Crystal; Space group; Functional; Result
La6Co3Bi; P21/m; r²SCAN; formation energy per atom -0.19 eV atom⁻¹
calcium palladium antimonide Ca2Pd5Sb2; P4/mmm, No. 123; r²SCAN; "width of the hyperbolic region 0.00 eV; interband ε_2 averaged over 800–2500 nm 24"
Li-Cu-Au compound LiCuAu2; P4/mmm, No. 123; r²SCAN; "3d orbital population per Cu atom (occupied states) 9.8; DOS-weighted average of E − E_F over occupied Cu 3d states -2.62 eV; 5d orbital population per Au atom (occupied states) 9.8; DOS-weighted average of E − E_F over occupied Au 5d states -4.77 eV"
Ca-Rh-Au compound Ca7Rh2Au2; Imm2, No. 44; r²SCAN; "CIELAB lightness 79; colour parameter a* -1; b* 5; chroma in the CIE L*a*b* colour space 5"
Hf-Pd-Au compound HfPdAu; C2/m, No. 12; r²SCAN; formation energy per atom -0.80 eV atom⁻¹
radium molybdenum nitride RaMoN3; C2/m, No. 12; r²SCAN; energy offset between the first and second valence bands 0.43 eV
Ta2NbMn; P4/mmm; r²SCAN; "CIELAB lightness 79; colour parameter a* 0.00; b* 0.00; chroma in the CIE L*a*b* colour space 0.00"
Gd-Mg-Au compound GdMgAu; P-62m, No. 189; r²SCAN; Fermi-level density of states 0.69 per eV per atom
thallium silver telluride Tl3AgTe2; P21/c, No. 14; HSE; theoretical band gap E_g 0.90 eV
bismuth nickel tin oxide BiNi2SnO6; R3, No. 146; r²SCAN+U shifted to the HSE06 gap; "theoretical absorption threshold measured from the band-gap energy 0.39 eV; E_onset (direct absorption, α = 10/μm) 1.22 eV; 589 nm absorption coefficient due to k-conserving transitions 11 per μm; η_max of an ideal 0.5 μm thick solar cell (direct transitions only) 18.4 %"
VMn2Co5; I4/mmm; r²SCAN; interband ε_2 averaged over 800–2500 nm 36
potassium strontium uranium oxide K3Sr2UO6; C2/m, No. 12; HSE; theoretical minimum vertical gap between the valence and conduction bands 3.96 eV
Ca3 S2 Te1; Immm, No. 71; r²SCAN+rVV10; "E_hull 65 meV atom⁻¹; E_coh 4.78 eV atom⁻¹; density 3.34 g cm⁻³; DFT+SOC formation energy -2.231 eV atom⁻¹"
Gd-In compound Gd2In; P63/mmc, No. 194; r²SCAN; "electric field gradient V_zz at In 1.74 ×10²¹ V/m²; η of the EFG at In 0.00; magnitude of C_Q(In) 32.5 MHz; highest nuclear quadrupole resonance frequency of indium 5.41 MHz"
erbium cobalt bromide Er6CoBr10; P-1, No. 2; r²SCAN+rVV10; "elastic tensor component C44 15.8 GPa; elastic tensor component C55 14.3 GPa; elastic tensor component C66 14.7 GPa; elastic tensor component C14 0.8 GPa; elastic tensor component C15 0.1 GPa; elastic tensor component C16 -1.3 GPa"
C2H6S2; P21/c, No. 14; r²SCAN+rVV10; formation energy per atom -0.14 eV atom⁻¹
Ca5Ag4Al; P4/mmm; r²SCAN; Fermi-level density of states 0.63 per eV per atom
strontium manganese aluminum sulfide Sr2MnAlS5; P1, No. 1; r²SCAN; "elastic tensor component C44 26.0 GPa; elastic tensor component C55 35.7 GPa; elastic tensor component C66 29.9 GPa; elastic tensor component C14 0.0 GPa; elastic tensor component C15 1.8 GPa; elastic tensor component C16 0.0 GPa"
BaMg2RuGa; P4/mmm; r²SCAN; "R(450 nm) 37 %; R(550 nm) 35 %; R(633 nm) 31 %; R(650 nm) 30 %"
Rh-Hf-Ga compound Rh2HfGa; I4/mmm, No. 139; r²SCAN; "CIELAB lightness 73; colour parameter a* 0.00; b* -1; chroma in the CIE L*a*b* colour space 1"
K6BrF5; C2/m; r²SCAN with spin–orbit coupling; SOC-corrected r2SCAN band gap 5.65 eV
LaBiPuO2; I4mm; HSE; theoretical band gap E_g 0.00 eV
Ca3Pd2Ag; Cmmm; r²SCAN; "mean Bader atomic volume of calcium 14.0 Å3; mean Bader atomic volume of palladium 31.5 Å3; mean Bader atomic volume of silver 30.7 Å3"
C32H22CuF2N6S4; C2/m, No. 12; r²SCAN+rVV10; "closest C–H contact distance 1.08 angstrom; closest C–N contact distance 1.16 angstrom; closest C–F contact distance 1.35 angstrom; shortest C–C bond length 1.38 angstrom; closest C–S contact distance 1.73 angstrom; closest Cu–S contact distance 2.27 angstrom"